Calculated properties

Q: What does a learned potential, on a structure that the potential relaxed and DFT didn't give for Ba4 Cu1 Na1 O12 W2 [R-3m]?
A: The equilibrium volume V0 from ML force field relaxation only (no DFT relaxation) is 13.40 Å³ per atom, the MLIP formation energy (MLIP-relaxed structure, no DFT relaxation) is -2.582 eV/atom and the ΔE_MLIP vs. competing phases (MLIP-relaxed, not DFT-relaxed) is 26 meV per atom.

Task: estimate the r²SCAN+rVV10 result for GdIn7Se20 [P21].
Answer: formation energy from the elements -0.5 eV/atom